DFT results

Compound; Case; Functional; Remark; Result
bare (110)-oriented molybdenum surface; "surface Mo atom (bonded to H and 10 Mo, and to N of the adsorbate; 0.1 Å above the adsorbate-free surface's top heavy atom) beside the adsorbed product of the step NH3 → NH2* + H* (NH3 dissociates at a bond to H), adsorbate coverage of 0.89 per nm²"; RPBE ΔSCF on r2SCAN+rVV10 geometries; the product may have lower forms; "binding energy of the Mo 3d5/2 photoemission line (zero at the Fermi level, calibrated using one measured line) 227.87 eV; EB(Mo 3d5/2) − EB(substrate Mo 3d5/2) -0.03 eV"
α-cristobalite SiO2(101) surface with 4.9 single silanol groups per nm²; "Mo atom (in ClMoO2; bonded to 2 O and Cl, and to O of the surface) of the adsorbed product of the step O-SiMe3* + MoO2Cl2 → O-MoO2Cl* + SiMe3Cl (earlier: SiMe3(NMe2) binds at O-H and loses NMe2 as HNMe2), adsorbate coverage of 0.61 per nm²"; r2SCAN ΔSCF on r2SCAN+rVV10 geometries; "its lab check passed, but had no case like this; its calibration, in a metal, may not carry over; the product may have lower forms; less sure, as electrons probably drifted into a level that the hole pulls down; functionals disagree widely; less sure for a transition metal in a compound"; EB(Mo 3d5/2) (adsorbate-free surface E_vac = 0, calibrated to one experimental line) 238.87 eV
Ru(0001) slab with an ordered (2×2) overlayer of O adatoms in threefold hcp positions (¼ monolayer); Mo atom (bonded to 6 F, and to O of the surface) of intact adsorbed MoF6, adsorbate coverage of 0.99 per nm²; r2SCAN ΔSCF on r2SCAN+rVV10 geometries; "its lab check passed, but had no case like this; partly dissociated, with a bond stretched by over 18%; its calibration, in a metal, may not carry over; less sure for a transition metal in a compound"; binding energy of the Mo 3d5/2 photoemission line (zero at the Fermi level, calibrated using one measured line) 230.82 eV
Mo(110)/a-Al2O3/Mo(110) stack with 6.2 extra O atoms per nm²; mean line of the regular Mo atoms inside the electrode in a stack; LAK ΔSCF on r2SCAN geometries; "one small model of the interface; the stack has a lower, rebuilt form"; molybdenum 3d5/2 photoelectron binding energy Eb below the Fermi level, calibrated to one experimental reference line 228.12 eV